Simulation summary

[r²SCAN+rVV10 shifted to the HSE06 gap] Rb2TaSBr5 (I4mm): calculated onset above band gap = 0.53 eV, onset of direct absorption at 10 per μm = 3.69 eV, direct absorption at 589 nm = 0.00 per μm, efficiency of an ideal solar cell 0.5 μm thick by direct absorption = 3.0 %
[r²SCAN shifted to the HSE06 gap] K2UTiN4 (P2/m): calculated onset above band gap = 0.66 eV, onset of direct absorption at 10 per μm = 2.77 eV, direct absorption at 589 nm = 0.12 per μm, efficiency of an ideal solar cell 0.5 μm thick by direct absorption = 11.5 %
[r²SCAN+U shifted to the HSE06 gap] Mg30MnTiO32 (P4/mmm): calculated onset above band gap = 1.01 eV, onset of direct absorption at 10 per μm = 6.40 eV, direct absorption at 589 nm = 0.00 per μm, efficiency of an ideal solar cell 0.5 μm thick by direct absorption = 0.8 %
[r²SCAN shifted to the HSE06 gap] Li4RuSbO6 (C2): calculated onset above band gap = 0.00 eV, onset of direct absorption at 10 per μm = 2.33 eV, direct absorption at 589 nm = 0.00 per μm, efficiency of an ideal solar cell 0.5 μm thick by direct absorption = 12.5 %
[r²SCAN shifted to the HSE06 gap with spin–orbit coupling] Mg6Bi3Sb (Cmc21): calculated onset above band gap = 0.00 eV, onset of direct absorption at 10 per μm = 1.59 eV, direct absorption at 589 nm = 26 per μm, efficiency of an ideal solar cell 0.5 μm thick by direct absorption = 8.3 %
[r²SCAN shifted to the HSE06 gap] SrAgScSe2S (Cmcm): calculated onset above band gap = 0.38 eV, onset of direct absorption at 10 per μm = 3.09 eV, direct absorption at 589 nm = 0.00 per μm, efficiency of an ideal solar cell 0.5 μm thick by direct absorption = 13.2 %
[r²SCAN shifted to the HSE06 gap with spin–orbit coupling] Na2BiNpO6 (P21/c): calculated onset above band gap = 0.03 eV, onset of direct absorption at 10 per μm = 2.86 eV, direct absorption at 589 nm = 5.5 per μm, efficiency of an ideal solar cell 0.5 μm thick by direct absorption = 26.5 %
[r²SCAN+rVV10 shifted to the HSE06 gap] C11H8Br3O7Re (P-1): calculated onset above band gap = 0.01 eV, onset of direct absorption at 10 per μm = 2.74 eV, direct absorption at 589 nm = 0.00 per μm, efficiency of an ideal solar cell 0.5 μm thick by direct absorption = 9.1 %
[r²SCAN+U+rVV10 shifted to the HSE06 gap] KTl2TiCl6 (P-1): calculated onset above band gap = 1.63 eV, onset of direct absorption at 10 per μm = 4.42 eV, direct absorption at 589 nm = 0.00 per μm, efficiency of an ideal solar cell 0.5 μm thick by direct absorption = 1.2 %
[r²SCAN+U shifted to the HSE06 gap] Sr2YWO6 (P21/c): calculated onset above band gap = 0.56 eV, onset of direct absorption at 10 per μm = 1.72 eV, direct absorption at 589 nm = 0.30 per μm, efficiency of an ideal solar cell 0.5 μm thick by direct absorption = 10.5 %
[r²SCAN+rVV10 shifted to the HSE06 gap] Pb2SnS4 (Cmmm): calculated onset above band gap = 0.94 eV, onset of direct absorption at 10 per μm = 2.56 eV, direct absorption at 589 nm = 3.7 per μm, efficiency of an ideal solar cell 0.5 μm thick by direct absorption = 11.0 %
[r²SCAN+rVV10 shifted to the HSE06 gap] Li3YSc2Te6 (C2/m): calculated onset above band gap = 0.80 eV, onset of direct absorption at 10 per μm = 2.29 eV, direct absorption at 589 nm = 0.11 per μm, efficiency of an ideal solar cell 0.5 μm thick by direct absorption = 11.0 %
[r²SCAN shifted to the HSE06 gap] ordered Mg0.5Hg0.5S (P-4m2): calculated onset above band gap = 0.03 eV, onset of direct absorption at 10 per μm = 3.24 eV, direct absorption at 589 nm = 0.85 per μm, efficiency of an ideal solar cell 0.5 μm thick by direct absorption = 19.7 %
[r²SCAN+rVV10 shifted to the HSE06 gap] C6H4Au2Cl6N2S2 (C2/c): calculated onset above band gap = 0.12 eV, onset of direct absorption at 10 per μm = 3.56 eV, direct absorption at 589 nm = 0.00 per μm, efficiency of an ideal solar cell 0.5 μm thick by direct absorption = 9.3 %
[r²SCAN+rVV10 shifted to the HSE06 gap] CaIn2P2 (R-3m): calculated onset above band gap = 0.38 eV, onset of direct absorption at 10 per μm = 2.55 eV, direct absorption at 589 nm = 3.3 per μm, efficiency of an ideal solar cell 0.5 μm thick by direct absorption = 22.4 %
[r²SCAN shifted to the HSE06 gap] CaSiP2 (I-42d): calculated onset above band gap = 0.76 eV, onset of direct absorption at 10 per μm = 3.08 eV, direct absorption at 589 nm = 0.00 per μm, efficiency of an ideal solar cell 0.5 μm thick by direct absorption = 5.7 %